Computed values

Compound	Case	Theory	Remark	Core-level In 3d binding-energy shift (relative to its element's mean in the defect-free film) [eV]
indium gallium oxide (amorphous, 2 In per 1 Ga)	In atom (with a share of the trapped electrons; neighbours O at 2.12, 2.25, 2.27 and 2.29 Å; nearest metal Ga at 2.75 Å; 1.97 Å from the defect) at an O vacancy holding one H (charge -1; as H on metal; the missing O was bonded to 2 In and 1 Ga; nearest metals Ga at 1.5 Å, In at 2.0 Å, In at 2.6 Å, In at 3.2 Å and Ga at 3.2 Å)	LAK ΔSCF on r2SCAN geometries	not checked against measurements; a learned potential made the glass; it may ionize in a larger cell; metals trap two of the electrons, and in HSE06 such forms are almost never as stable as charge +1; without the cell's charged background, about 0.2 eV higher per unit of positive charge	-0.47